orthorhombic In5GaAs4Sb2 (No. 25) by PBEsol+D3(BJ) => calculated band gap 0.00 eV
trigonal PbZn7O8 (No. 156) by MS1 => calculated band gap 1.52 eV
triclinic C18H10F3NO6S4 (No. 2), under 2 GPa by LDA => calculated band gap 0.84 eV
hexagonal PuGa2 (No. 191), +0.75% (11-20) biaxial strain by LDA => calculated band gap 0.00 eV
monoclinic niobia (Nb2O5) (No. 12), +3% [001]/[010] shear strain by HSE => calculated band gap 4.12 eV; vs experimental value: unstrained Nb2O5 (phase not stated): band gap = 3.4 eV (approximate)
tetragonal Pb2NbIrO6 (No. 123), P4/mmm chemical order, 67% hetero-pairs by HSE => calculated band gap 1.33 eV
trigonal AuAgPd2In2 (No. 156), +1% (0001) biaxial strain by TM => calculated band gap 0.00 eV
orthorhombic Zn2AlNS2 (No. 36) by r²SCAN+rVV10 => calculated band gap 2.96 eV
C8H5ClN2O6 (P-1) by HISS+SOC => calculated band gap 4.20 eV
tetragonal VAu3 (No. 139) by HSE (remark: not the ground state) => calculated band gap 0.00 eV
tetragonal NbCrMo6 (No. 123) by GGA-PBEsol => calculated band gap 0.00 eV
alpha-NiMoO4 (C2/m) by HISS => calculated band gap 4.90 eV; vs experimental value: optical gap = 2.81 eV (powder, UV-Vis diffuse reflectance)
Ba2CuSi2O7 (P-421m) by r²SCAN+rVV10 => calculated band gap 1.28 eV
orthorhombic CuAlGaTe4 (No. 16) by HSE => calculated band gap 0.00 eV
hexagonal tantalum mononitride (TaN) (No. 194) by GGA-PBEsol => calculated band gap 0.00 eV; vs experimental value: TaN (ε, hexagonal B35): band gap = 0 eV (a metal, no gap)
tetragonal LiO2Br (No. 138), +2.4% (001) biaxial strain by rVV10 => calculated band gap 1.58 eV
orthorhombic Cd2Zn3S2Se3 (No. 44) by B3LYP => calculated band gap 2.05 eV
rhombohedral SrMg2Ta2O8 (No. 160), in the SrMg2V2O8 lattice by PBE0 => calculated band gap 5.68 eV
orthorhombic VW3 (No. 71) by r²SCAN => calculated band gap 0.00 eV
monoclinic Ag2Sb2MnSe6 (No. 5), C2 chemical order, 44% hetero-pairs by HSE => calculated band gap 0.00 eV
hexagonal Hf2Rh2GaAl (No. 187), in the Ti2Rh2GaAl lattice by HSE => calculated band gap 0.00 eV
orthorhombic Cr2Ir (No. 63), +3% (001) biaxial strain by SCAN => calculated band gap 0.00 eV
trigonal PbBiTe3 (No. 162) by LDA => calculated band gap 0.00 eV
Mn4Fe (I4/m) by GGA-PBEsol (remark: doubtful: it relaxed to a cell whose proportions differ from the given one's by over 8%) => calculated band gap 0.00 eV
tetragonal W2Co3Al (No. 123) by LDA => calculated band gap 0.00 eV
monoclinic Cd3BeS2Te2 (No. 6) by r²SCAN => calculated band gap 0.83 eV
orthorhombic ordered Sn0.5Ge0.5O2 (No. 65), +1.2% (100) biaxial strain by sX-LDA => calculated band gap 2.60 eV
monoclinic tin(II) sulfide (SnS) (No. 11), +3% (010) biaxial strain by HSE => calculated band gap 0.85 eV; vs experimental value: unstrained SnS (Pnma): band gap = 1.1 eV
Ba4Au2AsP (P2/m) by PBE0-1/3 => calculated band gap 2.07 eV
Ti8C2N3 (C2/m), +0.75% biaxial strain in the (001) plane by GGA-PBEsol => calculated band gap 0.00 eV
tetragonal CoPt2Ni3Si6 (No. 99) by HSE => calculated band gap 0.00 eV
orthorhombic Pd2Rh2Cu (No. 63), in the Ni2Pd2Cu lattice by HSE => calculated band gap 0.00 eV